Computed values

When a Ga atom (with a share of the trapped electrons; neighbours O at 1.93, 1.97 and 2.00 Å; nearest metal Ga at 3.08 Å; 2.16 Å from the defect) at interstitial H (charge -1; as a hydroxyl; nearest metals Ga at 2.2 Å, Ga at 2.3 Å, In at 2.7 Å, Ga at 3.3 Å and Ga at 3.6 Å) in a-In-Ga-O (cation ratio In:Ga = 1:5) is calculated with r2SCAN (remark: a learned potential made the glass; the structure isn't a minimum in HSE06; it may ionize in a larger cell; metals trap two of the electrons, and in HSE06 such forms are almost never as stable as charge +1), the number of s electrons gained within the atom's sphere on introducing the defect is 0.23.

When a Ga atom (with a share of the trapped electrons; neighbours O at 1.86, 1.91 and 1.95 Å; nearest metal Ga at 2.35 Å; 1.95 Å from the defect) at an O vacancy holding one H (charge -1; as H on metal; the missing O was bonded to 3 Ga; nearest metals Ga at 1.7 Å, Ga at 2.0 Å, Ga at 2.2 Å, Ga at 3.0 Å and Zn at 3.3 Å) in InGaZnO4 (amorphous, quench rate = 3 K/ps) is calculated with r2SCAN (remark: a learned potential made the glass; metals trap two of the electrons, and in HSE06 such forms are almost never as stable as charge +1), the number of s electrons gained within the atom's sphere on introducing the defect is 0.17.

When an In atom (with a share of the trapped electrons; neighbours O at 2.11, 2.17, 2.22 and 2.31 Å; nearest metal In at 2.84 Å; 2.1 Å from the defect) at an O vacancy with one H 2.9 Å away (charge -1; as H on metal; the missing O was bonded to 2 Ga and 1 Zn; the metals nearest to the vacant site are In at 2.1 Å, In at 2.1 Å, Zn at 2.2 Å, Zn at 3.3 Å and Ga at 3.4 Å) in amorphous In-Ga-Zn-O (In:Ga:Zn = 2:1:2) is calculated with r2SCAN (remark: a learned potential made the glass; it may ionize in a larger cell; metals trap two of the electrons, and in HSE06 such forms are almost never as stable as charge +1; includes a lasting rearrangement of the glass), the number of s electrons gained within the atom's sphere on introducing the defect is 0.09.

When a Zn atom (with a share of the trapped electrons; neighbours O at 1.96, 2.06 and 2.20 Å; nearest metal Zn at 2.42 Å; 2.44 Å from the defect) at interstitial H (charge -1; as a hydroxyl; nearest metals Zn at 2.3 Å, Zn at 2.3 Å, Zn at 2.4 Å, Zn at 2.6 Å and Zn at 2.9 Å) in a-Ga-Zn-O (cation ratio Ga:Zn = 1:5) is calculated with r2SCAN (remark: a learned potential made the glass; it may ionize in a larger cell; metals trap two of the electrons, and in HSE06 such forms are almost never as stable as charge +1; includes a lasting rearrangement of the glass), the number of s electrons gained within the atom's sphere on introducing the defect is 0.12.

We ran r2SCAN on a Zn atom (with a share of the trapped electrons; neighbours O at 1.96, 2.00 and 2.09 Å; nearest metal Ga at 2.45 Å; 3.05 Å from the defect) at interstitial H (charge -1; as a hydroxyl; nearest metals Ga at 2.3 Å, Ga at 2.6 Å, Ga at 2.7 Å, Zn at 3.0 Å and Ga at 3.2 Å) in a-Ga-Zn-O (cation ratio Ga:Zn = 5:1) (remark: a learned potential made the glass; metals trap two of the electrons; includes a lasting rearrangement of the glass) and found that its number of s electrons gained within the atom's sphere on introducing the defect is 0.09.

We ran r2SCAN on an In atom (with a share of the trapped electrons; neighbours O at 2.10, 2.20, 2.27 and 2.29 Å; nearest metal In at 2.83 Å; 3.26 Å from the defect) at interstitial H (charge -1; as a hydroxyl; nearest metals In at 2.6 Å, In at 2.7 Å, In at 2.9 Å, In at 3.2 Å and In at 3.2 Å) in non-crystalline In2O3 (remark: a learned potential made the glass; metals trap two of the electrons, and in HSE06 such forms are almost never as stable as charge +1; includes a lasting rearrangement of the glass) and found that its number of s electrons gained within the atom's sphere on introducing the defect is 0.12.

We ran r2SCAN on a Ga atom (with a share of the trapped electrons; neighbours O at 1.86, 1.91 and 2.05 Å; nearest metal Zn at 2.39 Å; 3.89 Å from the defect) at an O vacancy holding one H (charge -1; as H on metal; the missing O was bonded to 1 In, 1 Ga and 2 Zn; nearest metals Zn at 1.9 Å, Zn at 2.0 Å, Ga at 2.2 Å, In at 2.2 Å and Ga at 3.4 Å) in amorphous In-Ga-Zn-O (In:Ga:Zn = 1:4:1) (remark: a learned potential made the glass; metals trap two of the electrons, and in HSE06 such forms are almost never as stable as charge +1; includes a lasting rearrangement of the glass) and found that its number of s electrons gained within the atom's sphere on introducing the defect is 0.15.

We ran r2SCAN on a Ga atom (with a share of the trapped electrons; neighbours O at 1.89, 1.92 and 1.95 Å; nearest metal Ga at 2.46 Å; 4.03 Å from the defect) at interstitial H (charge -1; as a hydroxyl; nearest metals In at 2.7 Å, In at 2.9 Å, Ga at 3.1 Å, Ga at 3.2 Å and In at 3.2 Å) in amorphous In-Ga-Zn-O (In:Ga:Zn = 1:2:1) (remark: a learned potential made the glass; metals trap two of the electrons, and in HSE06 such forms are almost never as stable as charge +1; includes a lasting rearrangement of the glass) and found that its number of s electrons gained within the atom's sphere on introducing the defect is 0.10.

We ran r2SCAN on an In atom (with a share of the trapped electrons; neighbours O at 2.10, 2.15 and 2.17 Å; nearest metal In at 2.78 Å; 1.88 Å from the defect) at an O vacancy holding one H (charge -1; as H on metal; the missing O was bonded to 3 In; nearest metals In at 1.7 Å, In at 1.9 Å, In at 2.2 Å, In at 3.3 Å and In at 3.7 Å) in a-In-Zn-O (cation ratio In:Zn = 2:1) (remark: a learned potential made the glass; it may ionize in a larger cell; metals trap two of the electrons, and in HSE06 such forms are almost never as stable as charge +1) and found that its number of s electrons gained within the atom's sphere on introducing the defect is 0.13.

When a Ga atom (with a share of the trapped electrons; neighbours O at 1.92, 1.93 and 1.94 Å; nearest metal Zn at 2.41 Å; 3.89 Å from the defect) at an O vacancy holding one H (charge -1; as H on metal; the missing O was bonded to 1 Ga and 3 Zn; nearest metals Ga at 1.8 Å, Zn at 2.0 Å, Zn at 2.0 Å, Zn at 2.6 Å and In at 3.3 Å) in amorphous In-Ga-Zn-O (In:Ga:Zn = 1:3:6) is calculated with r2SCAN (remark: a learned potential made the glass; it may ionize in a larger cell; metals trap two of the electrons, and in HSE06 such forms are almost never as stable as charge +1), the number of s electrons gained within the atom's sphere on introducing the defect is 0.15.

We ran r2SCAN on a Ga atom (with a share of the trapped electrons; neighbours O at 1.80, 1.85 and 1.86 Å; nearest metal In at 2.63 Å; 3.66 Å from the defect) at interstitial H (charge -1; as a hydroxyl; nearest metals In at 2.6 Å, In at 2.6 Å, In at 2.6 Å, Ga at 2.8 Å and In at 2.9 Å) in a-In-Ga-O (cation ratio In:Ga = 2:1) (remark: a learned potential made the glass; it may ionize in a larger cell; metals trap two of the electrons, and in HSE06 such forms are almost never as stable as charge +1) and found that its number of s electrons gained within the atom's sphere on introducing the defect is 0.05.

When a Zn atom (with a share of the trapped electrons; neighbours O at 1.90, 1.94 and 2.04 Å; nearest metal In at 2.53 Å; 2.26 Å from the defect) at interstitial H (charge -1; as a hydroxyl; nearest metals Zn at 2.3 Å, Zn at 2.4 Å, Zn at 2.5 Å, In at 2.5 Å and Zn at 2.8 Å) in amorphous In-Ga-Zn oxide (In:Ga:Zn = 5:1:6) is calculated with r2SCAN (remark: a learned potential made the glass; it may ionize in a larger cell; metals trap two of the electrons, and in HSE06 such forms are almost never as stable as charge +1), the number of s electrons gained within the atom's sphere on introducing the defect is 0.06.

When a Ga atom (with a share of the trapped electrons; neighbours O at 1.91, 1.91 and 1.93 Å; nearest metal Zn at 2.42 Å; 1.98 Å from the defect) at an O vacancy holding one H (charge -1; as H on metal; the missing O was bonded to 1 In, 1 Ga and 2 Zn; nearest metals Ga at 2.0 Å, Zn at 2.1 Å, Zn at 2.1 Å, In at 2.5 Å and Ga at 3.3 Å) in amorphous In-Ga-Zn-O (In:Ga:Zn = 3:1:2) is calculated with r2SCAN (remark: a learned potential made the glass; it may ionize in a larger cell; metals trap two of the electrons, and in HSE06 such forms are almost never as stable as charge +1), the number of s electrons gained within the atom's sphere on introducing the defect is 0.13.